OH-terminated amorphous SiO2 (4.1 OH nm⁻²), band of the torsion of OH bonded to Si (one mode per cell) at the reacting site before the step O-H* + O-MoOCl3* → (O)2MoOCl2* + HCl (earlier: MoOCl4 binds at O-H and loses Cl as HCl), 1.5 nm² cell
functional: GGA-PBEsol
remark: such values missed their lab check in r2SCAN+rVV10; one small patch, and a learned potential made the glass; less sure, as it couples to atoms that were held
vibrational frequency in the harmonic approximation: 573 cm-1

H-terminated Si(100)-(2×1) (one H per dimer atom), band of the Hf-N stretch of N bonded to two C and Hf (mixed with the rock of CH3 bonded to N; symmetric N-C stretch of CH3 bonded to N; 2 modes per cell) at the reacting site after the step Si-H* + HfCp(NMe2)3 → Si-Hf(C5H5)(NMe2)2* + HNMe2, 1.2 nm² cell
functional: rev-vdW-DF2
remark: the product may have lower forms
intensity-weighted band centre (harmonic): 526 cm-1